DFT results

Crystal; Symmetry; Functional; Computed band gap E_g [eV]
triclinic CaZrGeO5; P-1; hybrid DFT (HSE06); 5.6
cubic Cd3BeTe4; P-43m; GW (G0W0 from HSE06); 2.5